Simulation summary

1. CsBeSiH5 (C2/m): DFT-r2SCAN ρ_calc 2.01 g/cm3, energy relative to the most stable decomposition products 16 meV per atom, cohesive energy per atom 2.80 eV/atom